Zr6AuGa (#200) by DFT-r2SCAN => σ_abs/V for a small spherical nanoparticle in water at λ = 400–700 nm 15 μm²/μm³, σ_abs/V for a small spherical nanoparticle in water at λ = 700–1350 nm 3.1 μm²/μm³
Cr3FeRh4 (#139) by DFT-r2SCAN => net magnetization 0.00 μB/atom
Tutton's salt Cs2Mn(SO4)2·6H2O by r2SCAN+U => mean Bader atomic volume of cesium 36.8 Å^3, mean Bader atomic volume of manganese 10.3 Å^3, mean Bader atomic volume of hydrogen 1.7 Å^3, mean Bader atomic volume of sulfur 3.6 Å^3, mean Bader atomic volume of oxygen 18.2 Å^3
K2BaBr6 (#2) by r2SCAN+rVV10 => average partial charge on potassium by Bader partitioning 0.85 e, average partial charge on barium by Bader partitioning 1.57 e, average partial charge on bromine by Bader partitioning -0.55 e
Sn6PTe3Se2 (C2/m) by r2SCAN+rVV10 => D(EF) 0.31 per eV per atom
Sr2P2O7 (#12) by DFT-r2SCAN => formation energy per atom -2.95 eV per atom
SrZn2As2 (I4/mmm) by DFT-HSE06 => calculated minimum vertical gap between the valence and conduction bands 1.17 eV, calculated fundamental gap including spin–orbit effects 0.68 eV
Ca2Mn2Si4O11(OH)4·2H2O (#5) by r2SCAN+U => mean Bader atomic volume of calcium 12.2 Å^3, mean Bader atomic volume of manganese 7.9 Å^3, mean Bader atomic volume of hydrogen 1.8 Å^3, mean Bader atomic volume of silicon 2.8 Å^3, mean Bader atomic volume of oxygen 15.7 Å^3